{"compound": "TaW2C2", "space_group": "P6_3/mmc, No. 194", "method": "GGA-PBEsol", "volume [Å³/atom]": 12.3}
{"compound": "AuCuIn", "space_group": "P-6m2, No. 187", "method": "LDA", "remark": "doubtful: it includes the strain energy of another functional's geometry", "ΔEf [eV/atom]": 0.01}
{"compound": "TiTa2NbS8", "space_group": "P2/m, No. 10", "method": "HSE06+D3(BJ)", "DOS near EF (about ±0.4 eV) [states/eV per atom]": 0.347}
{"compound": "MgK2SiTeSe3", "space_group": "Cm, No. 8", "system": "at the lattice parameters of MgTl2SiTeSe3", "method": "r²SCAN", "CBM effective mass [mₑ]": 0.53}
{"compound": "GeSi5", "space_group": "P2/c, No. 13", "method": "LDA", "remark": "doubtful", "CBM effective mass [mₑ]": 0.28}
{"compound": "AuIn3Bi3", "space_group": "I4mm, No. 107", "method": "HSE", "remark": "doubtful: it includes the strain energy of another functional's geometry", "ΔEf [eV/atom]": 0.07}
{"compound": "Ta2VWC3", "space_group": "Cm, No. 8", "method": "PET-OMat-S (machine-learned potential)", "ΔEf [eV/atom]": -0.49}
{"compound": "Hf3TiO8", "space_group": "Pmmm, No. 47", "system": "under 1.5 GPa pressure", "method": "rev-vdW-DF2", "calculated Eg [eV]": 1.60}
{"compound": "Pb3SnSeTe2S", "space_group": "Pmm2", "system": "-0.8% biaxial strain in the (001) plane", "method": "evGW0@r²SCAN", "remark": "doubtful: the cells may differ in a second way, such as a distortion that only some of them made, so their differences needn't come from the stated change", "calculated smallest direct gap [eV]": 0.311}
{"compound": "CdCoSe2", "space_group": "P-4m2, No. 115", "method": "HSE", "remark": "not the ground state; doubtful: it includes the strain energy of another functional's geometry", "ΔEf [eV/atom]": -0.52}
{"compound": "Cs2TlCl3", "space_group": "Immm, No. 71", "method": "r²SCAN", "remark": "doubtful", "reciprocal of the direction-averaged inverse hole effective mass [mₑ]": 1.473}
{"compound": "Zr5CrN6", "space_group": "C2/m, No. 12", "method": "r²SCAN", "remark": "not the ground state", "ΔEf [eV/atom]": -1.70}